According to r²SCAN, a Ga atom (bonded to 4 O; 3.10 Å from the defect) at interstitial H (charge -1; as H on metal; nearest metals Ga at 1.7 Å, Zn at 1.7 Å, Ga at 3.0 Å, Ga at 3.1 Å and Ga at 3.2 Å) in amorphous GaZnO_x (Ga/Zn = 5/1) (remark: such values missed their lab check; a learned potential made the glass; usually not the lowest form at this charge; includes a lasting rearrangement of the glass) has a C_Q (e²qQ/h) of ⁷¹Ga of -13.6 MHz and an electric field gradient asymmetry parameter of 0.42.
According to r²SCAN, a Ga atom (bonded to 4 O at 1.83 to 1.89 Å) (the lower in coupling of 2 such) in amorphous mixed oxide of indium, gallium and zinc in the atomic proportions 1:4:1 (pristine, quenched model 3) (remark: such values missed their lab check; a learned potential made the glass) has a C_Q (e²qQ/h) of ⁷¹Ga of -18.3 MHz and an electric field gradient asymmetry parameter of 0.32.
According to HSE06 on r²SCAN geometries, a Ga atom (bonded to 5 O; 3.16 Å from the defect) at an O vacancy with one H 2.3 Å away (charge -1; as H on metal; the missing O was bonded to 3 In and 1 Ga; the metals nearest to the vacant site are In at 1.9 Å, In at 1.9 Å, Ga at 2.1 Å, In at 2.6 Å and Ga at 3.6 Å) in amorphous form of InGaZnO₄ (remark: such values missed their lab check; a learned potential made the glass; it may ionize in a larger cell; metals trap two of the electrons, and in HSE06 such forms are almost never as stable as charge +1) has a C_Q (e²qQ/h) of ⁷¹Ga of -22.5 MHz.
According to LAK on r²SCAN geometries, a Ga atom (bonded to 4 O; 3.42 Å from the defect) at interstitial H (charge +1; as a hydroxyl; nearest metals Ga at 2.5 Å, Ga at 2.6 Å, In at 2.8 Å, Ga at 2.8 Å and In at 2.9 Å) in amorphous InGaO_x (In/Ga = 1/5) (remark: such values missed their lab check; a learned potential made the glass) has a C_Q (e²qQ/h) of ⁷¹Ga of -11.7 MHz.